DFT results

We ran DFT-r2SCAN on Ti₃Zn₂Ga [P4/mmm] ((001) biaxial strain, ε_∥ = +1.5%, ε_⊥ = 0) and found that its mean nearest-neighbor separation is 2.787 angstrom, its shortest center-to-vertex distance in the Ti coordination polyhedron is 2.781 angstrom and its distance from Ti to its farthest first-shell neighbor is 2.856 angstrom.
When KAlSi [P6₃/mmc] is calculated with DFT-r2SCAN (remark: without LO-TO splitting), the highest-frequency Γ mode without LO–TO splitting is 450 1/cm.
We ran DFT-PBEsol on RhPt₂Al₂ [C2/m] and found that its cell volume per atom is 14.9 Å³ per atom.
We ran DFT-PBEsol on Ga₄B₂PSb₅ [P3m1] and found that its bulk modulus B is 67 GPa.
We ran DFT-r2SCAN on Si₅C₃Ge₂ [I4̄m2] and found that its heat of formation is 0.18 eV/atom.
We ran DFT-r2SCAN on MgZrIrIn [F4̄3m] and found that its heat of formation is -0.60 eV/atom.
When KF₂ [I4/mmm] is calculated with vdW-DF3-opt2, the cell volume per atom is 16.1 Å³ per atom.
We ran DFT-r2SCAN on La₃ZnGa₂ [P4/mmm] and found that its wavenumber of the lowest-lying optical phonon at the Brillouin zone centre (negative if imaginary) is 59.09 1/cm.